Calculated properties

1. a free-standing (100) film of 6 cation layers cut from monoclinic (P21/c) HfO2, with 1 HCl taken up on each face per 27 Å² cell: one-shot HSE06 on r2SCAN+rVV10 orbitals and geometries (remark: not checked against measurements; sensitive to the arrangement of H) change in ionization potential relative to the bare film (from the bulk VBM, averaged over both surfaces) 0.78 eV
2. free-standing Hf0.5Zr0.5O2 slab (parent phase: polar orthorhombic Pca21, orientation: (101), cation layers: 8), polar c axis, alternating Hf and Zr planes, 1×2 supercell, 3 OH⁻ adsorbed on the positive surface and 3 H⁺ on the negative surface per 74 Å² cell: one-shot HSE06 on r2SCAN+rVV10 orbitals and geometries (remark: not checked against measurements; sensitive to the arrangement of H) change in ionization potential relative to the bare film (from the bulk VBM, averaged over both surfaces) -0.73 eV